{"compound": "WAg", "space_group": "Cmme", "system": "(010) surface, 8.9 Å film", "method": "EAM (force field)", "surface energy [J m-2]": 1.58}
{"compound": "Pb7 S3 Se4", "space_group": "C2/m, #12", "system": "Br replacing S (site 1 of 2), 1 in 9", "method": "r²SCAN", "substitution energy [eV]": 0.16}